Calculated properties

| formula | space group | case | method | remark | result | measured |
|---|---|---|---|---|---|---|
| wurtzite zinc(II) oxide | P6_3mc | point defect Au_Zn | DD-RSH-CAM | spin-orbit coupling matters here, and is left out; less sure for a partly filled d or f shell; the host's gap may be too wide; this method missed its lab check | (3+/+) level relative to the valence band maximum 0.58 eV; (3+/+) level's depth below the conduction band minimum 3.36 eV; (+/0) level relative to the valence band maximum 1.52 eV; (+/0) level's depth below the conduction band minimum 2.43 eV; (0/-) level relative to the valence band maximum 2.50 eV; (0/-) level's depth below the conduction band minimum 1.44 eV | ZnO (P63mc): defect level above the valence band 450 meV (for Au, acceptor, approximate), defect level above the valence band 450 meV (for Au, acceptor, on Zn site) |
| wurtzite GaN | P63mc | Pd on Ga's site, net spin 2 μB at charge -1 and 1 μB at charge -2 | HSE06 | - | (-/2-) level relative to the valence band maximum 2.98 eV; (-/2-) level's depth below the conduction band minimum 0.23 eV | - |